Simulation summary

HSE06 defect energies in mass action gives 4H-SiC:Al ([Al] = 10^20.2 cm⁻³, growth temperature 2100 °C, anion share 1) a log10 of the hole concentration in cm⁻³ of 19.21 and a supersaturation (μ − μ_sat) of 0.00406 eV.